Computed values

| compound | system | functional | remark | 0 K thermochemical threshold energy [eV] |
|---|---|---|---|---|
| gas-phase dissociative electron attachment e⁻ + SiH2(NEt2)2 → SiH(NEt2)2⁻ + H | - | ωB97M-V//ωB97X-D3(BJ) | not checked against measurements | 2.80 |
| gas-phase dissociative ionization e⁻ + InMe(SiH3) → In(SiH3) + CH3⁺ + 2 e⁻ | - | PBE0-D3(BJ)//ωB97X-D3(BJ) | not checked against measurements | 11.26 |
| the gas-phase dissociative ionization e⁻ + GeHCl → GeCl + H⁺ + 2 e⁻ | - | CCSD(T)//ωB97X-D3(BJ) | not checked against measurements | 16.40 |
| gas-phase dissociative ionization e⁻ + SiH3(dmp) → SiH3⁺ + dmp + 2 e⁻ | dmp: 3-dimethylaminopropyl | B2GP-PLYP-D3(BJ)//ωB97X-D3(BJ) | not checked against measurements | 11.62 |
| the gas-phase dissociative electron attachment e⁻ + LaOCl → LaO⁻ + Cl | - | ωB97M-V//ωB97X-D3(BJ) | not checked against measurements | 4.03 |
| production of OH⁻ plus Ru(OH)3 by dissociative attachment of a free electron to vapor-phase Ru(OH)4 | - | B2GP-PLYP-D3(BJ)//ωB97X-D3(BJ) | not checked against measurements | 1.18 |
| the gas-phase dissociative electron attachment e⁻ + P(SH)3 → P(SH)2 + SH⁻ | - | CCSD(T)//ωB97X-D3(BJ) | not checked against measurements | 0.31 |
| dissociative ionization of gaseous CBr3I into CBr3 + I⁺ + 2 e⁻ by electron impact | - | PBE0-D3(BJ)//ωB97X-D3(BJ) | - | 11.92 |
| gas-phase dissociative ionization e⁻ + TiCl2(NEt2) → TiCl(NEt2)⁺ + Cl + 2 e⁻ | - | B2GP-PLYP-D3(BJ)//ωB97X-D3(BJ) | not checked against measurements | 11.06 |
| gas-phase dissociative electron attachment e⁻ + SiH(OMe)2 → SiH(OMe)⁻ + OCH3 | - | r2SCAN-D4//ωB97X-D3(BJ) | not checked against measurements | 2.81 |
| gas-phase electron–HfF2Cl collision process yielding the HfF2⁺ fragment ion, a neutral Cl atom and 2 free electrons | - | CCSD(T)//ωB97X-D3(BJ) | not checked against measurements | 12.77 |
| the gas-phase dissociative ionization e⁻ + RhCp(NMe3) → RhCp⁺ + NMe3 + 2 e⁻ | - | r2SCAN-D4//ωB97X-D3(BJ) | not checked against measurements | 7.78 |